Calculations on Ag2ZnGa5 in C2/m with DFT-r2SCAN yield a number of electrons in occupied 4d states per Ag atom of 9.7, a mean energy of the filled silver 4d states measured from the Fermi level of -5.42 eV, a number of electrons in occupied 3d states per Zn atom of 10, a mean energy of the filled zinc 3d states measured from the Fermi level of -7.75 eV, a number of electrons in occupied 4s states per Ga atom of 1.3 and a mean energy of the filled gallium 4s states measured from the Fermi level of -5.96 eV. Calculations on Ba1 Cl6 La1 Li1 in P-31c, no. 163 with r2SCAN+rVV10 yield a theoretical energy band gap of 5.3 eV. Calculations on Mg1 Rh2 Y1 in Fm-3m, no. 225 with DFT-r2SCAN yield a plasma frequency of 5.34 eV, an rms band velocity at the Fermi level of 6.52 ×10⁵ m/s and a ρ·λ of 12.0 ×10⁻¹⁶ Ω m². Calculations on Au12 Cu6 Pd1 in R-3, no. 148 with DFT-r2SCAN yield a number of electrons in occupied 4d states per Pd atom of 9.5, a mean energy of the filled palladium 4d states measured from the Fermi level of -2.33 eV, a number of electrons in occupied 3d states per Cu atom of 9.8, a mean energy of the filled copper 3d states measured from the Fermi level of -2.41 eV, a number of electrons in occupied 5d states per Au atom of 9.7 and a mean energy of the filled gold 5d states measured from the Fermi level of -4.60 eV. With r2SCAN + SOC, we obtain for O6 Te1 Y2 in P2<sub>1</sub>/c, no. 14 a SOC-corrected r2SCAN band gap of 4.33 eV. With DFT-r2SCAN, we obtain for Au5 Cu5 In2 in C2/m, no. 12 an E<sub>form</sub> of -0.1 eV atom⁻¹. Calculations on C<sub>5</sub>H<sub>3</sub>Br<sub>2</sub>N in Pnma, no. 62 with r2SCAN+rVV10 yield an effective mass of electrons of 3.80 m_e. With DFT-r2SCAN, we obtain for Cu1 La2 O6 Zr1 in P2<sub>1</sub>/m, no. 11 a splitting between the top valence band and the next same-spin band of 0.12 eV. With DFT-r2SCAN, we obtain for Au1 F1 O1 in R-3, no. 148 a B/G of 3.02, a v<sub>l</sub> of 2.80 km/s, a shear sound velocity of 1.34 km/s, an average acoustic velocity of 1.51 km/s, a Debye temperature T<sub>D</sub> of 172 K and a κ<sub>L</sub>,min of 0.45 W m⁻¹ K⁻¹. Calculations on (C<sub>4</sub>H<sub>6</sub>O<sub>4</sub>)(CH<sub>4</sub>N<sub>2</sub>S)<sub>2</sub> in P-1, no. 2 with r2SCAN+rVV10 yield an energy above the convex hull of 149 meV/atom, a cohesive energy per atom of 4.28 eV atom⁻¹ and a ρ of 1.51 g/cc. With r2SCAN + SOC, we obtain for C6H12Cl4Hg2N4 in Fddd a valence-band spin-splitting energy of 0.00 meV, a spin-splitting coefficient α<sub>VB</sub> of 0.00 eV Å, an energy separation of the spin-split conduction bands of 0.00 meV and a spin-splitting coefficient α for conduction electrons of 0.00 eV Å. With r2SCAN+rVV10, we obtain for Ni2MnS6 in C2/m a Curie–Weiss temperature of -7.3 K. Calculations on Ge1 Ni2 Sb1 Ti2 in I-42d, no. 122 with DFT-r2SCAN yield an interband part of Im ε(ω) at a photon energy of 3 eV of 20 and an interband part of Im ε(ω) at a photon energy of 5 eV of 8.8. Calculations on As1 N1 Sr3 in P2<sub>1</sub>/m, no. 11 with r2SCAN+rVV10 yield a m<sub>e</sub>* (DOS) of 0.26 m_e, a CB effective density of states at 300 K of 3.4e+18 per cm³, a gap to the next-higher conduction band of 0.98 eV, a m<sub>h</sub> of 1.5 m_e, a m<sub>dh</sub>* of 4.0 m_e and a 300 K effective density of valence-band states N<sub>V</sub> of 2e+20 per cm³. With DFT-r2SCAN, we obtain for Nb1 Pt2 Ru1 Ta2 in Pmma, no. 51 a number of electrons in occupied 5d states per Pt atom of 8.8 and a mean energy of the filled platinum 5d states measured from the Fermi level of -4.27 eV. Calculations on Am1 K4 O4 in C2/m, no. 12 with DFT-r2SCAN yield an electron effective mass along [010] of 0.69 m_e, an electron effective mass along a direction 2° from [100] of 2.2 m_e and a m<sub>e</sub>* at 2° from the ab-plane normal of 14 m_e. Calculations on Ba5CaTe6 in C2/m with r2SCAN+rVV10 yield an energy above the convex hull of 24 meV/atom, a cohesive energy per atom of 4.42 eV atom⁻¹, a ρ of 5.00 g/cc and a ΔH<sub>f</sub> (incl. SOC) of -2.052 eV atom⁻¹. Calculations on Cd3MnCl8 in R-3m with r2SCAN+U+rVV10 shifted to the HSE06 gap yield a n(E ⊥ c) at 589 nm of 1.89 and a RI at 589 nm (along c) of 1.84. With r2SCAN+rVV10, we obtain for O1 Sb2 Sr3 in Cmcm, no. 63 (remark: metallic, and in good metals electrons carry most of the heat) a B/G of 1.69, a v<sub>l</sub> of 3.89 km/s, a shear sound velocity of 2.24 km/s, an average acoustic velocity of 2.49 km/s, a Debye temperature T<sub>D</sub> of 240 K and a κ<sub>L</sub>,min of 0.49 W m⁻¹ K⁻¹. Calculations on Ba2EuReO6 in I4/m with DFT-r2SCAN yield a width of the hyperbolic region of 0.04 eV and an average imaginary part of the interband relative permittivity (800–2500 nm) of 5.7. With DFT-r2SCAN, we obtain for La2Pt4Sb3As in P-4m2 a Fermi-level density of states of 0.30 per eV per atom. Calculations on Li2 Mg1 O8 W2 in P-1, no. 2 with DFT-r2SCAN yield an E<sub>form</sub> of -2.5 eV atom⁻¹. Calculations on InSbS4 in Imma with DFT-r2SCAN yield a closest Sb–S contact distance of 2.49 angstrom and a closest In–S contact distance of 2.62 angstrom. With r2SCAN+rVV10, we obtain for BaCa2SnBr8 in P2/m a theoretical E<sub>g</sub> (direct) of 3.43 eV and a theoretical SOC-corrected band gap of 3.33 eV. With DFT-r2SCAN, we obtain for Ca1 Co2 P2 in I4/mmm, no. 139 a Ca 3d contribution to N(E<sub>F</sub>) in states per eV per Ca atom of 0.27, a Co 3d contribution to N(E<sub>F</sub>) in states per eV per Co atom of 0.60 and a P 3p contribution to N(E<sub>F</sub>) in states per eV per P atom of 0.23. Calculations on Cl6 Cs1 Re1 in R-3, no. 148 with r2SCAN+rVV10 yield a theoretical SOC-corrected band gap of 0.00 eV. With DFT-r2SCAN, we obtain for lautarite calcium iodate a theoretical energy band gap of 4.1 eV. With r2SCAN+rVV10 shifted to the HSE06 gap, we obtain for Rb2RhCl4F2 in C2/m a refractive index extrapolated to infinite wavelength of 1.87, a high-frequency dielectric constant of 3.51, a 589 nm refractive index of 1.60, a Δn(λ → ∞) of 0.172, a birefringence Δn at 589 nm of 0.581 and a direct absorption edge (α = 1 μm⁻¹) of 1.84 eV. With DFT-r2SCAN, we obtain for Ag3 Ge2 Sr1 in C2/m, no. 12 a d<sub>NN</sub>(Ge–Ge) of 2.41 angstrom, a closest Ag–Ge contact distance of 2.61 angstrom and a closest Sr–Ge contact distance of 3.28 angstrom. Calculations on Ag2 Ba1 Se2 in I4<sub>1</sub>/amd, no. 141 with r2SCAN+rVV10 yield an energy above the convex hull of 60 meV/atom, a cohesive energy per atom of 3.78 eV atom⁻¹ and a ρ of 5.89 g/cc. Calculations on Co5 K1 S8 in C2/m, no. 12 with DFT-r2SCAN yield an average Bader charge of K of 0.83 e, an average Bader charge of Co of 0.80 e and an average Bader charge of S of -0.60 e. Calculations on Bi1 C1 Mg2 Sc1 in P4/mmm, no. 123 with DFT-r2SCAN yield a volume-normalised absorption cross-section of a small spherical particle in water over 400–700 nm of 12 μm²/μm³ and a volume-normalised absorption cross-section of a small spherical particle in water over 700–1350 nm of 2.9 μm²/μm³.